{"formula": "Ba2Pd4AgBi3", "sg": "P-4m2", "xc": "r2SCAN+rVV10", "heat of formation [eV/atom]": -0.6}